{"formula": "a-InGaZnO₄ at a low density of 5.24 g/cm³", "case": "Zn atom (with a share of the trapped electrons; neighbours O at 2.01, 2.18 and 2.45 Å; nearest metal Ga at 2.50 Å; 1.44 Å from the defect) at an O vacancy (charge 0; the missing O was bonded to 2 Ga and 1 Zn; nearest metals Zn at 1.4 Å, Ga at 1.7 Å, Ga at 2.8 Å, Ga at 3.6 Å and In at 3.7 Å)", "xc": "r²SCAN", "remark": "not checked against measurements; a learned potential made the glass; with the core hole its sign may differ", "ΔEB(Zn 1s, initial state) with respect to the pristine-film Zn average [eV]": 1.10, "initial-state contribution to the Zn 1s binding energy shift, referenced to the same atom with no defect present [eV]": 0.89}
{"formula": "an isolated pair of neutral Br and Au atoms", "case": "lowest electronic state found, relative to the separate atoms", "xc": "scalar-relativistic MP2", "remark": "not checked against measurements", "pair interaction energy at an interatomic distance of 0.5 Å [eV]": 3270.4, "pair interaction energy at an interatomic distance of 0.8 Å [eV]": 600.5, "pair interaction energy at an interatomic distance of 0.9 Å [eV]": 368.0, "pair interaction energy at an interatomic distance of 1 Å [eV]": 226.2, "pair interaction energy at an interatomic distance of 1.1 Å [eV]": 140.0, "pair interaction energy at an interatomic distance of 1.2 Å [eV]": 87.24}
{"formula": "the gas-phase reaction AsH2(NMe2) → AsH3 + MeN=CH2", "xc": "transition-state theory on ωB97M(2)//PBE0-D3(BJ)", "remark": "not checked against measurements", "lg(k∞/s⁻¹) at T = 200 °C": -24.9, "lg(k∞/s⁻¹) at T = 300 °C": -18.2, "lg(k∞/s⁻¹) at T = 400 °C": -13.5}
{"formula": "gas-phase dissociative electron attachment e⁻ + AlMe3(py) → AlMe3⁻ + pyridine", "case": "py: pyridine", "xc": "PBE0-D3(BJ)//ωB97X-D3(BJ)", "remark": "not checked against measurements", "minimum energy thermochemically required for the reaction at 0 K [eV]": 1.10}
{"formula": "free-standing (100) slab of monoclinic (P21/c) HfO₂ with 6 cation layers", "case": "with 1 × (O replaced by NH) on each face per 27 Å² cell", "xc": "HSE06 on r2SCAN+rVV10 geometries", "remark": "not checked against measurements; sensitive to the arrangement of H", "size of the vacuum-level shift from one face to the other [eV]": 0.00, "IE shift vs. bare film (from bulk Ev, avg. of both faces) [eV]": -1.64}
{"formula": "amorphous InGaZnO_x (In/Ga/Zn molar ratio 10/1/1)", "case": "In atom (with a share of the trapped electrons; neighbours O at 2.12, 2.16, 2.18, 2.25 and 2.48 Å; nearest metal In at 2.74 Å; 5.03 Å from the defect) at interstitial H (charge -1; as a hydroxyl; nearest metals In at 2.6 Å, Zn at 2.6 Å, In at 2.7 Å, In at 2.8 Å and Zn at 2.9 Å)", "xc": "LAK on r2SCAN geometries", "remark": "such values missed their lab check, which had only other elements; a learned potential made the glass; it may ionize in a larger cell; metals trap two of the electrons, and in HSE06 such forms are almost never as stable as charge +1", "¹¹⁵In nuclear quadrupole coupling constant (C_Q) [MHz]": -193, "asymmetry parameter η of the electric field gradient tensor": 0.71}
{"formula": "first transition state in the aqueous cleavage of the Si-H bond of SiH2(GeH3)-H (a cluster model of SiGe) by HF", "case": "3 further explicit waters, etchant at 1 mol/L, associative path; at this point: Si-F forms and 2 H transfers", "xc": "ωB97M-V/SMD//B3LYP-D4", "Si-H WBO (bond to leaving group)": 0.89, "IAO charge on the central Si atom [e]": 0.69, "IAO partial charge of the leaving hydrogen atom [e]": -0.20, "Wiberg bond index of the forming Si–F bond": 0.29}
{"formula": "methylated a-SiO₂ representing SiOCH, with surface densities of 2.8 nm⁻² for Si-CH₃ and 1.4 nm⁻² for OH", "case": "reaction C-H* + RuO4 → C-(RuO4·H)* at a full inhibitor layer of butyltrihydroxysilane (bound by Si(nBu)(OH)3 → SiC4H11O3* + H*; 2.8 per nm²), less one molecule per cell,, 1.45 nm² cell, gas at 10 Pa", "xc": "transition-state theory on HSE06-D3(BJ)//r2SCAN+rVV10", "remark": "not checked against measurements; its electronic state is in doubt; one patch of a glass that a learned potential made; the slab may have a lower form; with estimated vibrations", "common logarithm of the net per-site reaction rate in s⁻¹ at 150 °C, competition from other reactions ignored": -6.0, "common logarithm of the net per-site reaction rate in s⁻¹ at 250 °C, competition from other reactions ignored": -5.0, "common logarithm of the net per-site reaction rate in s⁻¹ at 350 °C, competition from other reactions ignored": -4.3}
{"formula": "single adatom of Ti at a step of type A (square microfacet) on Ru(0001)", "xc": "GGA-PBEsol", "energy at the lower step edge relative to the terrace [eV]": -1.010}
{"formula": "Rh", "sg": "Fm-3m", "case": "cleavage through a sheet of Li on Rh sites in the (111) plane, 4.0 Li per nm² or 1 per 4 primitive cells of the plane, neutral cell, cut between atomic planes 2.19 Å apart, with Li on the relaxed surface after cleaving", "xc": "r²SCAN", "work function Φ (of the face with Li) [eV]": 4.60}
{"formula": "an extra Ga atom in hydrogenated amorphous silicon carbonitride (SiCN:H) with 21% H", "case": "mean over cells' lowest sites", "xc": "PBEsol on r2SCAN geometries", "remark": "not checked against measurements; the glass is a bond-switching model; the guest binds to a flaw of the glass in some cells", "charge-state transition level (1+/3+) referenced to the VBM [eV]": 0.19, "charge-state transition level (0/1+) referenced to the VBM [eV]": 1.34}
{"formula": "rutile TiO₂ codoped with 1 Al_Ti and 1 Ta_Ti per 8 f.u.", "case": "lowest arrangement found, (110) film clamped to the lattice of RuO2, space group Cm, the ideal rutile cell's axes a ≤ b", "xc": "GGA-PBEsol", "remark": "not checked against measurements; for one orientation of the dopants", "lattice constant a [Å]": 4.506, "length of lattice vector b [Å]": 4.506, "lattice constant c [Å]": 3.094, "V per formula unit [Å3]": 31.40, "maximum angular distortion of the unit cell from 90° [°]": 0.8}
{"formula": "zinc blende BP", "sg": "F-43m, #216", "case": "Fᵢ center, charge +1, no free-carrier scattering, 1e20 defects/cm³, 300 K, relaxation-time approximation", "xc": "r2SCAN + T-matrix and Boltzmann transport", "remark": "this method missed its lab check on dopants that give free carriers; rough, as an atom is too loosely held to be harmonic; its structure depends on the supercell's size", "vibrational frequency below which modes carry 50% of the phonon heat flux [THz]": 4.0, "mean free path below which phonons carry 50% of the heat [nm]": 670}
{"formula": "the reaction CH3C(C)O* + O* → CH2C(C)O* + OH* on Mo(110)", "xc": "rev-vdW-DF2", "remark": "not checked against measurements", "surface reaction energy ΔE, each adsorbate in its own cell [eV]": 0.88}
{"formula": "gaseous BMe2(OH)⁺", "case": "doublet, cation of: hydroxydimethylborane", "xc": "ωB97X-D3(BJ)", "highest spin population of a single coordinated methyl group from Hirshfeld analysis": 0.42, "Hirshfeld spin population of the OH ligand": 0.07}
{"formula": "monoclinic ZrO₂", "sg": "P2₁/c, #14", "case": "Moᵢ center, with the pure elements as reservoirs", "xc": "r2SCAN with HSE06 band edges", "remark": "a lower state may be missing; an unsure finite-size correction; not checked against measurements", "formation energy with the Fermi level at midgap [eV]": 2.92, "defect charge state q (EF at midgap) [e]": 3}